## CrSi2-type TaGe2
HSE results
D(E) averaged from about 0.2 eV below to about 0.2 eV above EF: 0.320 states/eV per atom

## Cd4Zn4S5Se3 (R3m, rhombohedral), cell parameters taken from Mg4Zn4S5Se3
r²SCAN results
nearest-neighbor distance averaged over all atoms: 2.389 Å
⟨dNN⟩ (Cd site, 4-fold coordination): 2.516 Å

## BaMoAsO6 (P312, trigonal)
GGA-PBEsol results
net magnetization: 0.0 μ_B/atom

## Cd5Se2Te3 (R3m, rhombohedral)
LAK results
calculated energy gap: 0.8 eV
experiment: CdSe0.4Te0.6 (alloy): band gap = 1.32 eV (minimum of gap versus composition)

## ScPd2CuGa2 (P-3m1, trigonal)
PET-OMat-S (machine-learned potential) results
compression modulus: 112 GPa

## 2H-VSe2
optB88-vdW results
near-EF spin polarization: -43.13 %
largest atomic spin magnetic moment: 0.934 μB

## V5Fe (Cmmm, orthorhombic)
WC results
D(E) averaged from about 0.2 eV below to about 0.2 eV above EF: 0.978 states/eV per atom

## SnCGeSi5 (Pmm2, orthorhombic)
PET-OMat-S (machine-learned potential) results
formation energy per atom: 0.3 eV atom⁻¹

## Nb2VRh (P4/mmm, tetragonal), biaxial ε∥ = +1.5%, (001) plane
GGA-PBEsol results
min. optical phonon freq. at Γ (imag. as negative): 120.7 cm^-1

## Sc4SbTe4 (C2/m, monoclinic), -3% strain along the [001] axis, no transverse cell relaxation
r²SCAN results
D(E) averaged from about 0.2 eV below to about 0.2 eV above EF: 0.331 states/eV per atom
strain energy: 6.575 meV atom⁻¹
uniaxial stress σ (positive in tension): -2.607 GPa

## Ca2Rh3As (R-3m, rhombohedral), biaxial ε∥ = -0.5%, (0001) plane
HSE12s results
D(E) averaged from about 0.2 eV below to about 0.2 eV above EF: 0.372 states/eV per atom
strain energy: 0.498 meV atom⁻¹
mean biaxial stress (tension positive): -1.076 GPa

## Be4CdTe5 (I-4m2)
PET-OMAD-S (machine-learned potential) results
formation energy per atom: -0.3 eV atom⁻¹

## Cs2KInBr2Cl2 (P2/m, monoclinic)
GGA-PBEsol results
remark: doubtful
direction-averaged hole mass mh (harmonic mean): 1.185 m₀

## Ga5P3As2 (C2, monoclinic)
r²SCAN results
remark: without LO-TO splitting
highest Γ-point phonon frequency: 379 cm^-1

## CuPt4 (I4/m), +0.8% biaxial strain in the (001) plane
GGA-PBEsol results
remark: without LO-TO splitting
highest Γ-point phonon frequency: 185 cm^-1

## Si3GeC6 (Cm, monoclinic)
r²SCAN results
min. optical phonon freq. at Γ (imag. as negative): 171.6 cm^-1

## BaSiTeO6 (P-6c2, hexagonal)
r²SCAN results
calculated energy gap: 4.1 eV

## PdSi2 (Fm-3m, cubic)
GGA-PBEsol results
remark: without LO-TO splitting
highest Γ-point phonon frequency: 271 cm^-1

## CdSnO3 (P21/m), -1.5% uniaxial strain along [010]
GGA-PBEsol results
remark: without LO-TO splitting
highest Γ-point phonon frequency: 655 cm^-1

## Al3NPAs (P3m1, trigonal), -1% strain applied along the [1-100] axis
r²SCAN results
a-axis lattice constant: 3.640 Å
c-axis length: 18.20 Å
density: 3.171 g/cm^3
nearest-neighbor distance averaged over all atoms: 2.144 Å
shortest bond length from N to its first coordination sphere: 1.887 Å
maximum distance from N to its first-shell neighbors: 1.889 Å

## RbKH2 (R3m, rhombohedral)
AM05 results
average electron effective mass: 0.47 m₀

## Sc2O3 (R-3, rhombohedral)
r²SCAN results
density: 3.724 g/cm^3
nearest-neighbor distance averaged over all atoms: 2.058 Å
a-axis lattice constant: 5.385 Å
c-axis length: 14.69 Å
⟨dNN⟩ (Sc site, 6-fold coordination): 2.131 Å
experiment: Sc2O3 (cubic, Ia-3): density = 3.864 g/cm³ (298 K)

## CsClF6 (R-3m, rhombohedral), -2% strain applied along the [11-20] axis
LDA results
atomic volume: 16 Å^3/atom

## NaPd2 (Fd-3m, cubic)
optB88-vdW results
D(E) averaged from about 0.2 eV below to about 0.2 eV above EF: 0.525 states/eV per atom

## Al3BN4 (P-43m, cubic)
sX-LDA results
calculated energy gap: 4.4 eV

## RbAlBr3Cl3 (P1, triclinic)
r²SCAN results
atomic volume: 36 Å^3/atom

## YGa (Cmcm)
HSE03 results
remark: without LO-TO splitting
highest Γ-point phonon frequency: 204 cm^-1

## MgHfZnGa (Pmmm, orthorhombic)
PET-OMat-S (machine-learned potential) results
remark: without LO-TO splitting
highest Γ-point phonon frequency: 283 cm^-1

## Pd2AuCu (P4/mmm)
HSE results
min. optical phonon freq. at Γ (imag. as negative): 111.2 cm^-1

## Cd3Zn2Se2Te3 (R3m, rhombohedral)
r²SCAN results
average electron effective mass: 0.10 m₀

## Hf3Pt2Au (P4/mmm, tetragonal)
optB88-vdW results
D(E) averaged from about 0.2 eV below to about 0.2 eV above EF: 0.831 states/eV per atom

## InAuI2 (C2/m, monoclinic)
TPSS results
direction-averaged hole mass mh (harmonic mean): 0.272 m₀